DFT results

compound & space group & system & theory & net spin on the atom (in its Voronoi cell) [electrons] & net s spin on the atom (in its PAW sphere) [electrons] & net p spin on the atom (in its PAW sphere) [electrons] & net d spin on the atom (in its PAW sphere) [electrons] \\
\hline
diamond cubic Si & Fd-3m & N on Si's site next to interstitial O, charge 0, spin 1/2, about C1 symmetry, nucleus: Si with 4 Si at 2.35 to 2.36 Å, 3.73 Å from the atom with the most spin & HSE06 & 0.035 & 0.004 & 0.010 & 0.002 \\